DFT results

- LiHAs2O6 [No. 155]: PBE+D3(BJ) electron effective mass 0.22 m₀
- alpha-GaAsO4, -3% equibiaxial strain in (11-20): LDA electron effective mass 0.44 m₀
- BaSc2HfO6 [No. 123]: GGA-PBE electron effective mass 0.61 m₀
- CuTe2I [P21/c]: r2SCAN+D4 electron effective mass 0.56 m₀